Formula  Space group  Theory  Result  lab value
AgCsTeS3  No. 14  r2SCAN+rVV10 shifted to the HSE06 gap  refractive index at 589 nm (perpendicular to the bc plane) 2.27; refractive index at 589 nm (along c) 2.60; refractive index at 589 nm (along b) 2.62  -
SnTl6Br8  No. 148  r2SCAN+rVV10 shifted to the HSE06 gap  refractive index at 589 nm (across c) 2.40; refractive index at 589 nm (along c) 2.41  -
Tl2K2Se2S  No. 12  r2SCAN+rVV10 shifted to the HSE06 gap  refractive index at 589 nm (at 50° from a) 0.31; refractive index at 589 nm (at 21° from c) 2.51; refractive index at 589 nm (along b) 3.24  -
FeP4O11  P21/c  r2SCAN+U shifted to the HSE06 gap  refractive index at 589 nm (nearly perpendicular to the bc plane) 1.58; refractive index at 589 nm (along b) 1.60; refractive index at 589 nm (at 4° from c) 1.60  -
alpha-TiNBr  -  r2SCAN+rVV10 shifted to the HSE06 gap  refractive index at 589 nm (along a) 2.85; refractive index at 589 nm (along b) 3.10; refractive index at 589 nm (along c) 2.53  -
TaLi5O5  No. 15  r2SCAN shifted to the HSE06 gap  refractive index at 589 nm (along b) 1.77; refractive index at 589 nm (at 3° from a) 1.79; refractive index at 589 nm (nearly perpendicular to the ab plane) 1.80  -
TaBa3As3O  No. 62  r2SCAN+rVV10 shifted to the HSE06 gap  refractive index at 589 nm (along a) 2.94; refractive index at 589 nm (along b) 3.87; refractive index at 589 nm (along c) 3.75  -
VMg2CaF8  No. 65  r2SCAN+U shifted to the HSE06 gap  refractive index at 589 nm (along a) 1.43; refractive index at 589 nm (along b) 1.44; refractive index at 589 nm (along c) 1.47  -
CeCmZr2O7  No. 74  r2SCAN+U shifted to the HSE06 gap  refractive index at 589 nm (along a) 2.09; refractive index at 589 nm (along b) 2.08; refractive index at 589 nm (along c) 2.08  -
melilite-type MnSr2Ge2O7  -  r2SCAN+U shifted to the HSE06 gap  refractive index at 589 nm (across c) 1.74; refractive index at 589 nm (along c) 1.78  -
CaCdFeF6  P42nm  r2SCAN+U shifted to the HSE06 gap  refractive index at 589 nm (across c) 1.51; refractive index at 589 nm (along c) 1.53  -
RaN  No. 12  r2SCAN+rVV10 shifted to the HSE06 gap  refractive index at 589 nm (nearly perpendicular to the ac plane) 2.67; refractive index at 589 nm (at 18° from c) 3.11; refractive index at 589 nm (at 20° from a) 3.39  -
Bi11O20P  No. 1  r2SCAN shifted to the HSE06 gap  refractive index at 589 nm (at 47° from b) 2.30; refractive index at 589 nm (at 51° from c) 2.35; refractive index at 589 nm (at 43° from a) 2.43  -
Al2GeO4F2  No. 62  r2SCAN shifted to the HSE06 gap  refractive index at 589 nm (along a) 1.63; refractive index at 589 nm (along b) 1.64; refractive index at 589 nm (along c) 1.63  -
Li2NpBr6  P-31m  r2SCAN+rVV10 shifted to the HSE06 gap  refractive index at 589 nm (across c) 1.95; refractive index at 589 nm (along c) 1.91  -
CuC6O4N8H4  No. 2  r2SCAN+rVV10 shifted to the HSE06 gap  refractive index at 589 nm (at 62° from a) 1.62; refractive index at 589 nm (at 33° from b) 1.70; refractive index at 589 nm (at 28° from a) 2.10  -
SnZnK2Te4  No. 121  r2SCAN+rVV10 shifted to the HSE06 gap  refractive index at 589 nm (across c) 3.14; refractive index at 589 nm (along c) 3.65  -
PaTl2NaTe4  No. 10  r2SCAN+rVV10 shifted to the HSE06 gap  refractive index at 589 nm (at 33° from a) 3.25; refractive index at 589 nm (along b) 3.80; refractive index at 589 nm (at 15° from c) 3.93  -
PuKSe2  No. 166  r2SCAN+rVV10 shifted to the HSE06 gap  refractive index at 589 nm (across c) 2.60; refractive index at 589 nm (along c) 2.19  -
TiGa2BaO6  No. 15  r2SCAN shifted to the HSE06 gap  refractive index at 589 nm (along b) 1.80; refractive index at 589 nm (perpendicular to the bc plane) 1.81; refractive index at 589 nm (along c) 1.90  -
AgCaBaF7  No. 14  r2SCAN shifted to the HSE06 gap  refractive index at 589 nm (at 19° from a) 1.74; refractive index at 589 nm (along b) 1.76; refractive index at 589 nm (at 20° from c) 1.81  -
TcLiKF6  No. 163  r2SCAN shifted to the HSE06 gap  refractive index at 589 nm (across c) 1.49; refractive index at 589 nm (along c) 1.48  -
Han blue (CuBaSi4O10)  -  r2SCAN shifted to the HSE06 gap  refractive index at 589 nm (across c) 1.58; refractive index at 589 nm (along c) 1.56  refractive index = 1.633 (effenbergerite, at 589 nm, in the basal plane), refractive index = 1.593 (effenbergerite, at 589 nm, along c)
AuK4ICl2  No. 10  r2SCAN+rVV10 shifted to the HSE06 gap  refractive index at 589 nm (perpendicular to the ab plane) 1.84; refractive index at 589 nm (along a) 1.86; refractive index at 589 nm (along b) 1.88  -